Relaxed structures from a DFT study of Mg on Sc's site next to a vacancy of Sc in Sc2O3 (Ia-3)

They can include metastable forms and reference structures, such as a clean host or a free molecule. Learned potentials proposed many of the starting structures, and made any amorphous part.

A periodic cell (MgO96Sc62), relaxed in HSE06:
159
Lattice="0 9.8249 9.8249 -9.8249 -9.8249 0 0 -9.8249 9.8249" pbc="T T T"
O -3.883 -3.46 1.197
O -6.083 -5.997 1.509
Sc -7.37 -7.358 2.44
Sc -4.591 -4.957 2.466
Sc -2.555 -2.53 2.526
Sc -0.289 0.12 2.507
O -8.637 -8.751 3.412
O -6.087 -3.852 3.4
O -3.767 -1.098 3.391
O -1.103 -1.507 3.624
O -5.978 -8.307 3.729
O -3.842 -6.438 3.741
O -8.3 -6.083 3.842
O -3.415 -3.759 3.856
O -1.498 1.179 3.888
Sc -4.949 -2.451 4.572
Sc -0.004 2.482 4.575
Sc -7.357 -9.462 4.923
Sc -2.46 -5.279 4.925
Sc -7.365 -4.577 4.913
Sc -2.47 -0.342 4.889
Sc -0.006 -2.453 5.241
Sc -4.907 -7.379 5.265
O -8.304 -10.99 5.974
O -3.415 -8.648 5.956
O -6.43 -6.078 5.993
O -1.517 -3.734 5.96
O -3.402 1.167 5.976
O -8.766 -8.306 6.084
O -1.07 -6.404 6.056
O -5.973 -3.407 6.082
O -3.85 -1.51 6.072
O -1.074 3.386 6.085
O -8.66 -13.645 6.42
O -6.114 -8.748 6.392
O -3.748 -5.975 6.417
O -8.649 -3.857 6.422
O -1.163 -1.063 6.376
Mg -4.688 -9.811 7.198
Sc -2.408 -7.406 7.343
Sc -7.353 -2.463 7.349
Sc -7.342 -12.261 7.358
Sc -9.468 -9.826 7.358
Sc -7.347 -7.393 7.368
Sc -5.25 -4.929 7.37
Sc -0.353 -4.912 7.375
Sc -2.46 -2.451 7.357
Sc -4.564 0.002 7.365
Sc -2.458 2.445 7.372
Sc -0.319 4.867 7.357
O -1.076 -8.632 8.107
O -8.677 -15.815 8.299
O -5.937 -10.934 8.344
O -8.637 -5.999 8.316
O -3.747 -3.829 8.305
O -6.078 -1.076 8.312
O -1.163 1.051 8.307
O -8.713 -11.341 8.649
O -4.03 -8.334 8.589
O -1.064 -3.376 8.647
O -8.736 -1.547 8.633
O -1.028 6.357 8.625
O -8.301 -8.675 8.75
O -5.932 -6.473 8.665
O -3.843 1.512 8.658
O -6.445 -13.586 8.766
O -1.546 -6.062 8.751
O -6.426 -3.769 8.758
O -3.396 -1.166 8.751
O -1.512 3.728 8.764
O -2.864 -11.195 9.351
Sc -5.014 -12.357 9.539
Sc -9.817 -7.388 9.476
Sc -0.088 -7.441 9.47
Sc -4.916 -2.459 9.474
Sc -7.411 -15.119 9.82
Sc -7.336 -10.18 9.818
Sc -7.337 -5.3 9.824
Sc -2.457 -4.547 9.823
Sc -7.387 -0.358 9.809
Sc -2.457 0.345 9.824
Sc -2.459 5.255 9.821
Sc -9.725 -2.562 10.086
Sc -9.817 -12.276 10.174
Sc -4.919 2.441 10.169
O -1.998 -11.212 10.324
Sc -4.9 -7.386 10.292
O -8.308 -13.568 10.888
O -6.48 -8.667 10.92
O -3.386 -6.047 10.903
O -8.288 -3.77 10.878
O -1.519 -1.164 10.897
O -6.44 1.152 10.891
O -3.396 3.731 10.881
O -8.751 -16.242 10.986
O -5.998 -11.359 11.015
O -8.763 -6.426 10.993
O -3.849 -3.371 11.001
O -6.028 -1.52 10.995
O -1.071 1.513 10.99
O -0.946 -8.31 11.093
O -8.661 -10.89 11.334
O -1.165 -3.829 11.339
O -8.8 -1.106 11.288
O -3.752 1.054 11.338
O -1.17 6.06 11.319
O -6.078 -5.984 11.366
O -3.879 -8.613 11.534
Sc -2.438 -7.412 12.217
Sc -9.479 -14.747 12.272
Sc -7.388 -12.279 12.294
Sc -5.278 -9.799 12.295
Sc -7.387 -7.374 12.299
Sc -9.482 -4.917 12.283
Sc -4.549 -4.904 12.298
Sc -7.373 -2.455 12.296
Sc -2.451 -2.446 12.292
Sc -5.272 0 12.287
Sc -0.355 -0.002 12.285
Sc -2.46 2.443 12.279
O -8.671 -8.753 13.221
O -1.158 -5.964 13.237
O -6.083 -3.824 13.228
O -1.176 3.856 13.194
O -3.753 -1.059 13.262
O -8.757 -13.231 13.568
O -6.016 -8.293 13.602
O -3.846 -6.4 13.594
O -8.767 -3.392 13.558
O -1.065 -1.511 13.576
O -6.443 -10.997 13.689
O -8.325 -6.062 13.67
O -3.395 -3.731 13.687
O -6.439 -1.167 13.67
O -1.517 1.169 13.673
Sc -4.898 -2.445 14.416
Sc -0.003 2.456 14.384
Sc -7.37 -9.463 14.747
Sc -2.461 -5.285 14.716
Sc -7.371 -4.554 14.743
Sc -2.465 -0.337 14.779
Sc -9.797 -12.278 15.074
Sc -4.915 -7.359 15.089
O -8.298 -11 15.794
O -6.428 -6.063 15.813
O -1.499 -3.762 15.794
O -8.738 -8.297 15.883
O -5.976 -3.399 15.911
O -3.811 -1.538 15.995
O -6.078 -8.751 16.268
O -3.742 -5.971 16.287
O -1.148 -1.101 16.256
Sc -2.376 -2.52 17.11
Sc -9.475 -9.802 17.186
Sc -7.383 -7.368 17.2
Sc -5.263 -4.916 17.194
O -3.743 -3.758 18.157
O -5.984 -6.427 18.484
O -8.297 -8.678 18.58

A periodic cell (MgO96Sc62, charge -1, net moment 1 μB), relaxed in HSE06:
159
Lattice="0 9.8249 9.8249 -9.8249 -9.8249 0 0 -9.8249 9.8249" pbc="T T T"
O -1.499 -1.271 1.093
O -3.762 -3.424 1.164
O -6.096 -5.972 1.52
Sc -7.383 -7.366 2.461
Sc -4.553 -4.877 2.456
Mg -2.55 -2.367 2.545
Sc -0.37 -0.061 2.478
O -8.66 -8.763 3.401
O -6.104 -3.848 3.384
O -3.791 -1.028 3.442
O -5.974 -8.281 3.741
O -3.768 -6.415 3.743
O -8.314 -6.076 3.842
O -1.098 -1.507 3.773
O -1.52 1.169 3.848
O -3.476 -3.722 3.889
Sc -4.926 -2.434 4.563
Sc -0.001 2.444 4.557
Sc -7.367 -9.48 4.91
Sc -7.378 -4.558 4.913
Sc -2.465 -0.366 4.906
Sc -2.564 -5.157 4.992
Sc -9.816 -12.26 5.247
Sc -4.917 -7.366 5.257
O -1.1 -6.377 5.939
O -8.294 -10.964 6.013
O -3.391 -8.65 5.971
O -6.427 -6.075 5.974
O -1.541 -3.723 6.007
O -3.409 1.165 5.982
O -8.753 -8.299 6.071
O -6.001 -3.398 6.077
O -3.857 -1.522 6.101
O -1.069 3.4 6.075
O -6.062 -8.75 6.421
O -3.762 -5.969 6.443
O -8.675 -3.836 6.437
O -8.673 -13.67 6.464
O -1.175 -1.056 6.453
Sc -0.356 -4.896 7.349
Sc -7.371 -12.285 7.363
Sc -9.464 -9.831 7.365
Sc -4.559 -9.825 7.375
Sc -7.369 -7.366 7.375
Sc -2.458 -7.38 7.362
Sc -5.297 -4.912 7.404
Sc -7.356 -2.473 7.369
Sc -2.453 -2.435 7.382
Sc -4.568 -0.004 7.364
Sc -2.458 2.436 7.352
Sc -0.362 4.897 7.389
O -8.672 -15.815 8.304
O -6.062 -10.897 8.318
O -1.165 -8.761 8.299
O -8.678 -5.983 8.276
O -3.745 -3.852 8.312
O -6.085 -1.072 8.303
O -1.176 1.05 8.3
O -8.762 -1.5 8.643
O -8.75 -11.352 8.667
O -8.294 -8.686 8.721
O -3.826 -8.316 8.653
O -5.991 -6.438 8.666
O -1.518 -6.087 8.715
O -6.419 -3.749 8.745
O -1.067 -3.403 8.667
O -3.857 1.511 8.654
O -1.544 3.723 8.738
O -6.423 -13.575 8.764
O -3.394 -11.003 8.76
O -3.408 -1.168 8.765
O -1.103 6.379 8.796
Sc -4.904 -12.288 9.498
Sc -9.796 -7.379 9.465
Sc -0.003 -7.381 9.47
Sc -4.924 -2.466 9.477
Sc -2.557 5.193 9.749
Sc -7.382 -15.084 9.826
Sc -7.355 -10.169 9.827
Sc -2.457 -4.563 9.82
Sc -7.348 -0.344 9.836
Sc -2.456 0.342 9.794
Sc -2.442 -9.519 9.856
Sc -7.449 -5.271 9.904
Sc -9.73 -2.396 10.137
Sc -9.822 -12.275 10.175
Sc -4.926 -7.372 10.179
Sc -4.96 2.446 10.157
O -8.318 -3.65 10.767
O -8.318 -13.571 10.895
O -6.396 -8.677 10.892
O -8.607 -6.659 10.857
O -3.377 -6.086 10.888
O -1.514 -1.16 10.89
O -6.443 1.17 10.9
O -3.466 3.708 10.85
O -8.775 -16.253 10.989
O -5.978 -11.371 10.998
O -1.065 -8.35 10.986
O -3.828 -3.392 10.991
O -5.96 -1.501 10.981
O -1.104 1.519 10.974
O -8.663 -10.884 11.337
O -3.729 -8.77 11.335
O -1.167 -3.837 11.347
O -8.639 -1.026 11.328
O -3.765 1.055 11.327
O -6.056 -5.97 11.359
O -1.375 5.369 11.841
Sc -2.536 2.391 12.189
Sc -9.482 -14.737 12.283
Sc -7.38 -12.279 12.28
Sc -5.265 -9.816 12.29
Sc -2.451 -7.385 12.28
Sc -7.408 -7.304 12.294
Sc -4.544 -4.915 12.281
Sc -7.419 -2.533 12.265
Sc -2.452 -2.446 12.28
Sc -5.288 -0.027 12.289
Sc -0.344 0.028 12.269
O -1.395 4.396 12.709
O -8.65 -8.801 13.244
O -1.166 -5.983 13.218
O -6.051 -3.855 13.205
O -3.73 -1.048 13.222
O -8.779 -13.219 13.577
O -5.964 -8.326 13.585
O -3.83 -6.429 13.574
O -1.062 -1.463 13.579
O -1.509 1.286 13.637
O -6.463 -10.998 13.662
O -3.372 -3.735 13.675
O -8.599 -3.176 13.707
O -6.395 -1.147 13.67
O -8.305 -6.182 13.8
Sc -9.705 -7.412 14.448
Sc -4.929 -2.46 14.38
Sc -7.342 -9.488 14.729
Sc -2.456 -5.265 14.741
Sc -7.446 -4.551 14.665
Sc -2.455 -0.328 14.73
Sc -9.824 -12.272 15.099
Sc -4.92 -7.366 15.086
O -8.31 -10.994 15.812
O -6.416 -6.078 15.823
O -1.518 -3.738 15.847
O -8.757 -8.325 15.929
O -5.987 -3.386 15.895
O -3.822 -1.509 15.903
O -6.085 -8.758 16.264
O -3.744 -5.976 16.255
O -1.167 -1.064 16.264
Sc -9.466 -9.826 17.2
Sc -7.357 -7.354 17.195
Sc -5.296 -4.908 17.157
Sc -2.458 -2.446 17.205
O -3.758 -3.855 18.113
O -5.998 -6.427 18.484
O -8.306 -8.657 18.584

A periodic cell (MgO96Sc62), relaxed in DD-r2SCAN (23.5% exact exchange):
159
Lattice="0 9.7988 9.7988 -9.7988 -9.7988 0 0 -9.7988 9.7988" pbc="T T T"
O -3.87 -3.444 1.194
O -6.066 -5.977 1.507
Sc -7.35 -7.337 2.435
Sc -4.579 -4.94 2.462
Sc -2.544 -2.519 2.518
Sc -0.289 0.119 2.499
O -8.614 -8.727 3.404
O -6.069 -3.839 3.392
O -3.754 -1.091 3.383
O -1.097 -1.502 3.617
O -5.961 -8.281 3.721
O -3.832 -6.419 3.734
O -8.276 -6.065 3.833
O -3.404 -3.746 3.848
O -1.494 1.178 3.88
Sc -4.933 -2.442 4.563
Sc -0.001 2.477 4.565
Sc -7.336 -9.435 4.912
Sc -2.452 -5.26 4.914
Sc -7.344 -4.564 4.901
Sc -2.463 -0.336 4.878
Sc -0.005 -2.443 5.226
Sc -4.894 -7.358 5.253
O -3.405 -8.624 5.944
O -1.513 -3.721 5.945
O -8.28 -10.958 5.958
O -1.065 -6.386 6.042
O -6.412 -6.06 5.979
O -3.391 1.168 5.962
O -8.74 -8.28 6.07
O -5.955 -3.396 6.068
O -3.84 -1.504 6.058
O -1.068 3.38 6.07
O -8.635 -13.605 6.406
O -6.094 -8.724 6.381
O -3.736 -5.96 6.406
O -8.624 -3.844 6.408
O -1.16 -1.056 6.362
Mg -4.674 -9.787 7.177
Sc -7.32 -12.225 7.34
Sc -9.444 -9.797 7.34
Sc -2.4 -7.386 7.325
Sc -7.331 -2.454 7.332
Sc -2.452 -2.441 7.339
Sc -4.553 0.005 7.348
Sc -0.316 4.858 7.338
Sc -7.325 -7.37 7.352
Sc -5.233 -4.914 7.355
Sc -0.349 -4.895 7.356
Sc -2.449 2.441 7.354
O -1.074 -8.611 8.092
O -8.652 -15.769 8.278
O -5.917 -10.899 8.321
O -8.613 -5.979 8.296
O -3.735 -3.816 8.284
O -6.06 -1.068 8.291
O -1.159 1.051 8.286
O -8.688 -11.308 8.627
O -4.015 -8.326 8.568
O -5.913 -6.453 8.645
O -1.059 -3.363 8.625
O -8.712 -1.539 8.611
O -3.832 1.512 8.636
O -1.025 6.347 8.605
O -6.425 -13.544 8.745
O -8.278 -8.648 8.729
O -1.541 -6.043 8.729
O -6.408 -3.754 8.737
O -3.385 -1.16 8.73
O -1.507 3.722 8.743
O -2.852 -11.158 9.334
Sc -0.085 -7.417 9.448
Sc -4.994 -12.316 9.516
Sc -9.79 -7.365 9.455
Sc -4.902 -2.449 9.453
Sc -7.389 -15.072 9.795
Sc -7.313 -10.147 9.792
Sc -7.316 -5.281 9.8
Sc -2.449 -4.534 9.798
Sc -7.366 -0.351 9.785
Sc -2.449 0.346 9.8
Sc -2.451 5.242 9.797
Sc -9.788 -12.24 10.146
Sc -9.7 -2.549 10.06
Sc -4.905 2.438 10.142
O -1.985 -11.175 10.303
Sc -4.887 -7.363 10.263
O -8.283 -13.528 10.86
O -6.461 -8.639 10.891
O -3.377 -6.028 10.874
O -8.264 -3.756 10.851
O -1.513 -1.158 10.869
O -6.421 1.152 10.864
O -3.386 3.725 10.855
O -8.728 -16.197 10.957
O -5.978 -11.325 10.988
O -8.739 -6.406 10.966
O -3.838 -3.359 10.974
O -6.009 -1.513 10.968
O -1.067 1.513 10.963
O -0.943 -8.285 11.064
O -8.635 -10.856 11.305
O -6.061 -5.965 11.34
O -1.16 -3.816 11.31
O -8.773 -1.099 11.262
O -3.741 1.054 11.311
O -1.165 6.047 11.291
O -3.864 -8.592 11.499
Sc -9.454 -14.704 12.24
Sc -2.431 -7.389 12.187
Sc -2.453 2.44 12.25
Sc -7.367 -12.243 12.262
Sc -5.259 -9.771 12.263
Sc -7.366 -7.35 12.268
Sc -9.457 -4.9 12.251
Sc -4.537 -4.888 12.267
Sc -7.353 -2.445 12.264
Sc -2.443 -2.436 12.261
Sc -5.254 0.003 12.257
Sc -0.35 0.001 12.254
O -8.646 -8.728 13.188
O -1.154 -5.946 13.202
O -6.065 -3.811 13.194
O -3.741 -1.052 13.228
O -1.173 3.85 13.161
O -8.733 -13.193 13.533
O -8.743 -3.379 13.524
O -1.06 -1.505 13.542
O -5.997 -8.267 13.567
O -3.833 -6.383 13.557
O -8.301 -6.043 13.636
O -6.42 -1.161 13.637
O -1.512 1.17 13.64
O -6.425 -10.965 13.654
O -3.384 -3.718 13.653
Sc -0.002 2.453 14.349
Sc -4.883 -2.435 14.382
Sc -7.349 -9.437 14.709
Sc -2.452 -5.265 14.679
Sc -7.35 -4.541 14.706
Sc -2.455 -0.332 14.741
Sc -9.769 -12.243 15.034
Sc -4.9 -7.336 15.048
O -8.273 -10.968 15.753
O -8.714 -8.271 15.844
O -6.409 -6.044 15.772
O -1.493 -3.749 15.754
O -5.957 -3.386 15.87
O -3.801 -1.53 15.956
O -6.06 -8.725 16.227
O -3.729 -5.951 16.244
O -1.142 -1.094 16.214
Sc -9.45 -9.774 17.143
Sc -2.368 -2.507 17.07
Sc -7.362 -7.344 17.156
Sc -5.245 -4.898 17.151
O -3.731 -3.743 18.109
O -5.965 -6.406 18.436
O -8.272 -8.65 18.533

A periodic cell (MgO96Sc62, charge -1, net moment 1 μB), relaxed in DD-r2SCAN (23.5% exact exchange):
159
Lattice="0 9.7988 9.7988 -9.7988 -9.7988 0 0 -9.7988 9.7988" pbc="T T T"
O -1.499 -1.27 1.094
O -3.745 -3.412 1.164
O -6.078 -5.956 1.517
Sc -7.363 -7.348 2.456
Sc -4.54 -4.863 2.45
Mg -2.543 -2.359 2.54
Sc -0.367 -0.062 2.474
O -8.637 -8.741 3.392
O -6.086 -3.838 3.377
O -3.779 -1.027 3.432
O -5.956 -8.26 3.731
O -3.758 -6.398 3.734
O -8.29 -6.06 3.834
O -1.097 -1.507 3.764
O -1.515 1.165 3.841
O -3.46 -3.71 3.876
Sc 0 2.437 4.548
Sc -4.912 -2.428 4.553
Sc -7.347 -9.457 4.898
Sc -7.357 -4.548 4.902
Sc -2.459 -0.364 4.894
Sc -2.552 -5.141 4.976
Sc -9.79 -12.229 5.233
Sc -4.902 -7.346 5.242
O -1.096 -6.361 5.927
O -8.271 -10.936 5.998
O -3.381 -8.626 5.956
O -6.409 -6.06 5.958
O -1.536 -3.713 5.993
O -3.399 1.162 5.966
O -8.73 -8.277 6.057
O -5.983 -3.389 6.063
O -3.847 -1.519 6.086
O -1.064 3.391 6.061
O -8.648 -13.634 6.449
O -6.046 -8.728 6.405
O -3.75 -5.953 6.426
O -8.65 -3.827 6.421
O -1.172 -1.053 6.438
Sc -7.35 -12.252 7.345
Sc -9.44 -9.805 7.347
Sc -2.45 -7.359 7.343
Sc -0.351 -4.884 7.331
Sc -4.557 -0.004 7.346
Sc -2.45 2.429 7.333
Sc -4.548 -9.799 7.356
Sc -7.348 -7.347 7.356
Sc -5.279 -4.9 7.384
Sc -7.337 -2.466 7.353
Sc -2.446 -2.429 7.365
Sc -0.357 4.885 7.371
O -8.648 -15.773 8.283
O -6.044 -10.868 8.297
O -1.161 -8.739 8.279
O -8.652 -5.967 8.255
O -3.734 -3.842 8.291
O -6.069 -1.069 8.282
O -1.172 1.046 8.279
O -8.726 -11.322 8.646
O -3.815 -8.294 8.632
O -5.974 -6.422 8.643
O -1.062 -3.394 8.645
O -8.74 -1.498 8.622
O -3.846 1.508 8.632
O -6.404 -13.538 8.743
O -3.383 -10.974 8.738
O -8.271 -8.663 8.7
O -1.513 -6.072 8.694
O -6.403 -3.741 8.725
O -3.399 -1.166 8.744
O -1.539 3.713 8.718
O -1.097 6.363 8.772
Sc -9.771 -7.36 9.443
Sc -0.003 -7.362 9.449
Sc -4.887 -12.256 9.477
Sc -4.91 -2.46 9.455
Sc -2.546 5.179 9.728
Sc -7.361 -15.042 9.801
Sc -7.335 -10.14 9.802
Sc -2.435 -9.497 9.831
Sc -2.448 -4.553 9.796
Sc -7.33 -0.342 9.81
Sc -2.45 0.339 9.77
Sc -7.427 -5.255 9.878
Sc -9.795 -12.243 10.148
Sc -9.708 -2.393 10.115
Sc -4.945 2.439 10.13
Sc -4.911 -7.352 10.152
O -8.296 -3.642 10.741
O -8.587 -6.639 10.833
O -3.454 3.7 10.824
O -8.294 -13.535 10.867
O -6.38 -8.653 10.865
O -3.365 -6.071 10.86
O -1.51 -1.157 10.861
O -6.426 1.167 10.871
O -1.1 1.516 10.946
O -8.75 -16.211 10.961
O -5.961 -11.341 10.972
O -1.06 -8.329 10.959
O -3.818 -3.383 10.963
O -5.945 -1.499 10.954
O -8.638 -10.855 11.308
O -3.719 -8.747 11.307
O -6.037 -5.954 11.33
O -1.163 -3.828 11.319
O -8.617 -1.023 11.3
O -3.755 1.052 11.298
O -1.362 5.346 11.815
Sc -7.36 -12.246 12.249
Sc -2.443 -7.366 12.249
Sc -7.396 -2.526 12.234
Sc -2.445 -2.439 12.248
Sc -0.34 0.028 12.236
Sc -2.526 2.387 12.16
Sc -9.457 -14.699 12.252
Sc -5.249 -9.79 12.259
Sc -7.385 -7.286 12.262
Sc -4.532 -4.902 12.25
Sc -5.271 -0.026 12.256
O -1.385 4.378 12.685
O -8.626 -8.778 13.209
O -1.162 -5.967 13.184
O -6.033 -3.845 13.172
O -3.718 -1.045 13.188
O -8.754 -13.183 13.541
O -3.819 -6.412 13.54
O -1.057 -1.46 13.543
O -6.445 -10.969 13.628
O -5.948 -8.303 13.55
O -3.361 -3.724 13.64
O -6.38 -1.146 13.635
O -1.505 1.282 13.604
O -8.579 -3.171 13.67
O -8.281 -6.164 13.764
Sc -4.914 -2.453 14.345
Sc -9.682 -7.389 14.407
Sc -7.423 -4.541 14.628
Sc -7.324 -9.464 14.692
Sc -2.447 -5.249 14.704
Sc -2.447 -0.325 14.692
Sc -4.906 -7.346 15.046
Sc -9.797 -12.24 15.058
O -8.287 -10.965 15.771
O -6.399 -6.061 15.781
O -1.513 -3.728 15.806
O -8.735 -8.301 15.887
O -5.969 -3.376 15.855
O -3.811 -1.506 15.862
O -6.069 -8.734 16.223
O -3.732 -5.96 16.214
O -1.163 -1.061 16.222
Sc -7.338 -7.334 17.149
Sc -5.278 -4.895 17.114
Sc -9.442 -9.8 17.156
Sc -2.45 -2.44 17.161
O -3.746 -3.845 18.067
O -5.98 -6.41 18.436
O -8.282 -8.634 18.536

A periodic cell (MgO96Sc62), relaxed in r2SCAN:
159
Lattice="0 9.8338 9.8338 -9.8338 -9.8338 0 0 -9.8338 9.8338" pbc="T T T"
O -3.887 -3.459 1.2
O -6.091 -5.997 1.513
Sc -7.376 -7.363 2.442
Sc -4.594 -4.958 2.469
Sc -2.555 -2.526 2.527
Sc -0.291 0.116 2.508
O -8.645 -8.761 3.413
O -6.093 -3.855 3.403
O -3.768 -1.091 3.396
O -1.099 -1.509 3.63
O -5.981 -8.31 3.73
O -3.847 -6.443 3.743
O -8.306 -6.089 3.848
O -3.416 -3.757 3.864
O -1.501 1.185 3.894
Sc -4.951 -2.45 4.578
Sc -0.003 2.486 4.58
Sc -7.362 -9.47 4.928
Sc -2.459 -5.281 4.932
Sc -7.372 -4.579 4.918
Sc -2.47 -0.339 4.895
Sc -0.005 -2.452 5.246
Sc -4.911 -7.382 5.269
O -8.309 -11 5.977
O -3.417 -8.649 5.961
O -6.437 -6.083 5.996
O -1.518 -3.733 5.964
O -3.403 1.173 5.981
O -8.775 -8.31 6.092
O -1.069 -6.41 6.068
O -5.975 -3.406 6.091
O -3.856 -1.51 6.081
O -1.07 3.391 6.093
O -8.663 -13.656 6.43
O -6.118 -8.758 6.4
O -3.75 -5.971 6.422
O -8.653 -3.859 6.431
O -1.165 -1.058 6.386
Mg -4.682 -9.801 7.225
Sc -7.344 -12.267 7.367
Sc -9.476 -9.833 7.367
Sc -7.352 -7.399 7.373
Sc -2.426 -7.411 7.365
Sc -5.252 -4.929 7.375
Sc -0.353 -4.914 7.381
Sc -7.359 -2.463 7.358
Sc -2.46 -2.45 7.365
Sc -4.568 0.005 7.374
Sc -2.458 2.45 7.381
Sc -0.317 4.875 7.366
O -1.09 -8.648 8.125
O -8.682 -15.824 8.307
O -8.639 -5.998 8.325
O -3.747 -3.832 8.313
O -6.085 -1.071 8.321
O -1.164 1.052 8.315
O -5.939 -10.933 8.353
O -4.029 -8.324 8.598
O -8.747 -1.545 8.639
O -1.024 6.367 8.634
O -8.721 -11.349 8.657
O -5.929 -6.478 8.667
O -1.061 -3.374 8.655
O -3.848 1.518 8.665
O -6.448 -13.591 8.78
O -8.306 -8.678 8.762
O -1.545 -6.065 8.765
O -6.431 -3.769 8.77
O -3.397 -1.166 8.764
O -1.512 3.732 8.777
O -2.867 -11.207 9.356
Sc -5.01 -12.359 9.549
Sc -9.823 -7.392 9.487
Sc -0.087 -7.442 9.481
Sc -4.919 -2.459 9.485
Sc -7.416 -15.127 9.831
Sc -7.338 -10.186 9.828
Sc -7.341 -5.301 9.838
Sc -2.457 -4.548 9.834
Sc -7.393 -0.355 9.82
Sc -2.457 0.348 9.835
Sc -2.459 5.263 9.832
Sc -9.735 -2.558 10.098
Sc -9.824 -12.283 10.183
Sc -4.922 2.446 10.18
O -1.985 -11.22 10.35
Sc -4.892 -7.398 10.29
O -8.313 -13.575 10.896
O -6.481 -8.671 10.927
O -3.384 -6.052 10.913
O -8.292 -3.77 10.887
O -1.52 -1.164 10.906
O -6.445 1.158 10.898
O -3.397 3.735 10.889
O -8.764 -16.256 10.998
O -5.997 -11.368 11.031
O -8.77 -6.43 11.007
O -3.854 -3.371 11.015
O -6.028 -1.519 11.008
O -1.067 1.519 11.003
O -0.949 -8.318 11.099
O -8.664 -10.893 11.346
O -8.801 -1.103 11.302
O -1.171 6.065 11.333
O -6.081 -5.985 11.376
O -1.166 -3.831 11.353
O -3.752 1.055 11.351
O -3.869 -8.631 11.538
Sc -2.437 -7.414 12.229
Sc -9.487 -14.756 12.284
Sc -7.394 -12.287 12.306
Sc -5.281 -9.807 12.306
Sc -7.388 -7.377 12.31
Sc -9.489 -4.919 12.297
Sc -4.553 -4.907 12.31
Sc -7.377 -2.454 12.31
Sc -2.452 -2.444 12.306
Sc -5.274 0.003 12.3
Sc -0.352 0.002 12.299
Sc -2.461 2.448 12.292
O -8.674 -8.761 13.235
O -1.16 -5.964 13.249
O -6.088 -3.827 13.241
O -1.177 3.865 13.206
O -3.752 -1.053 13.277
O -8.768 -13.24 13.58
O -6.013 -8.297 13.613
O -3.849 -6.407 13.605
O -8.776 -3.392 13.571
O -1.062 -1.51 13.589
O -6.45 -11.005 13.705
O -8.329 -6.067 13.687
O -3.395 -3.729 13.705
O -6.443 -1.167 13.688
O -1.518 1.176 13.69
Sc -4.898 -2.442 14.436
Sc -0.004 2.462 14.401
Sc -2.462 -5.285 14.732
Sc -7.376 -9.469 14.762
Sc -7.376 -4.556 14.759
Sc -2.466 -0.332 14.795
Sc -9.805 -12.286 15.089
Sc -4.917 -7.363 15.104
O -8.303 -11.008 15.808
O -6.433 -6.068 15.827
O -1.5 -3.759 15.81
O -8.751 -8.301 15.905
O -5.975 -3.398 15.93
O -3.818 -1.53 16.019
O -6.085 -8.759 16.285
O -3.742 -5.971 16.304
O -1.147 -1.094 16.272
Sc -2.377 -2.512 17.133
Sc -9.483 -9.81 17.204
Sc -7.389 -7.371 17.218
Sc -5.265 -4.916 17.213
O -3.742 -3.761 18.173
O -5.986 -6.43 18.501
O -8.307 -8.679 18.602
